[HSE12] In7NP6 (Imm2), neutral In vacancy (site 3 of 4), 28-atom cell (remark: doubtful: the moment doesn't fit the electron count, so bands are partly filled on this k-mesh): calculated energy of the lowest unoccupied state relative to the highest occupied state = 0.000 eV, net spin magnetisation per cell = 2 μ_B, max. atomic spin moment m_s = 0.857 μ_B
[DFT-PBEsol] Ge1 Si2 (Amm2), neutral Ge vacancy (next to 1 Ge and 3 Si), 36-atom supercell: calculated energy of the lowest unoccupied state relative to the highest occupied state = 0.000 eV
[hybrid DFT (HSE06)] Ba3Ru4Ga4 (I-42m), neutral Ru vacancy, 33-atom cell: calculated energy of the lowest unoccupied state relative to the highest occupied state = 0.000 eV
[hybrid DFT (HSE06)] InGa5As4Sb2 (P3m1), Zn substituting for Ga (site 5 of 5), 1 in 15: calculated energy of the lowest unoccupied state relative to the highest occupied state = 0.000 eV
[DFT-PBEsol] Al2 As3 Ga4 Sb3 (P3m1): calculated energy of the lowest unoccupied state relative to the highest occupied state = 0.000 eV
[mBEEF] K1 Se4 Ta1 Tl2 (I4̄2m), Tl-site Cd, with 12.5% cadmium: calculated energy of the lowest unoccupied state relative to the highest occupied state = 0.451 eV
[r2SCAN+rVV10] gamma-GeSe (P63mc): calculated energy of the lowest unoccupied state relative to the highest occupied state = 0.107 eV
[DFT-PBEsol] Al10 Ge2 O19 (Cmc2₁), O-site P (site 15 of 15), 1 of 38 replaced (remark: doubtful: two programs disagree under PBEsol): calculated energy of the lowest unoccupied state relative to the highest occupied state = 0.000 eV
[DFT (r2SCAN)] Pt1 Te2 (Pa3̄), neutral Te vacancy, 24-atom supercell: calculated energy of the lowest unoccupied state relative to the highest occupied state = 0.000 eV
[DFT-PBEsol] Al7 As3 P3 Sb1 (Imm2), neutral P vacancy (site 1 of 3), 28-atom supercell: calculated energy of the lowest unoccupied state relative to the highest occupied state = 0.000 eV
[SCAN] S1 Si1 Zr1 (P4/nmm): calculated energy of the lowest unoccupied state relative to the highest occupied state = 0.000 eV
[CAM-B3LYP] Cl1 Na3 O4 W1 (P4/nmm), O-site P, 1 of 16 replaced: calculated energy of the lowest unoccupied state relative to the highest occupied state = 4.576 eV, net spin magnetisation per cell = 1 μ_B, max. atomic spin moment m_s = 0.441 μ_B
[r2SCANh] O2 Si1 (P1), O-site H (site 3 of 8), 1 of 32 replaced: calculated energy of the lowest unoccupied state relative to the highest occupied state = 3.402 eV, net spin magnetisation per cell = 1 μ_B, max. atomic spin moment m_s = 0.302 μ_B
[DSH] wolframite-type MgMoO₄ (P2/c), Mg-site Zr, 1 of 4 replaced: calculated energy of the lowest unoccupied state relative to the highest occupied state = 2.176 eV, net spin magnetisation per cell = 2 μ_B, max. atomic spin moment m_s = 0.608 μ_B
[DD-PBE0] O5 V2 (Fdd2), neutral O vacancy (site 3 of 3), 28-atom supercell: calculated energy of the lowest unoccupied state relative to the highest occupied state = 3.313 eV, net spin magnetisation per cell = 2 μ_B, max. atomic spin moment m_s = 0.994 μ_B
[SCAN0] Mo1 O2 Rb2 S2 (C2/c), Mo-site vanadium, 1 of 4 replaced: calculated energy of the lowest unoccupied state relative to the highest occupied state = 2.640 eV, net spin magnetisation per cell = 1 μ_B, max. atomic spin moment m_s = 0.344 μ_B
[BEEF-vdW] Al3 As1 In4 Sb6 (P1), neutral As antisite on the In site (site 3 of 4), 28-atom supercell: calculated energy of the lowest unoccupied state relative to the highest occupied state = 0.194 eV
[DFT-PBEsol] In3Ga2N5 (R3m), neutral Ga-on-In antisite (site 2 of 3), 30-atom cell: calculated energy of the lowest unoccupied state relative to the highest occupied state = 0.018 eV
[DFT (r2SCAN)] Br5 Cs3 Fe1 (I4/mcm): calculated energy of the lowest unoccupied state relative to the highest occupied state = 0.687 eV
[AM05] wadsleyite-type Zn₂SiO₄, Zn-site Cu (site 2 of 3), 1 of 8 replaced: calculated energy of the lowest unoccupied state relative to the highest occupied state = 0.000 eV
[hybrid DFT (HSE06)] Ge7S3Se4 (Cm), neutral Se vacancy (site 3 of 4), 42-atom cell: calculated energy of the lowest unoccupied state relative to the highest occupied state = 0.000 eV
[DD-r2SCANH] Cu2 In2 S6 Si1 (Cc), neutral Cu vacancy (site 1 of 2), 44-atom supercell: calculated energy of the lowest unoccupied state relative to the highest occupied state = 0.000 eV
[DFT (LDA)] ordered In₀.₅Ga₀.₅As (R3), neutral In vacancy (site 2 of 2), 32-atom supercell: calculated energy of the lowest unoccupied state relative to the highest occupied state = 0.000 eV
[DFT-PBEsol] Mo3S4 (R-3), Mn substituting for Mo, 1 in 12: calculated energy of the lowest unoccupied state relative to the highest occupied state = 0.000 eV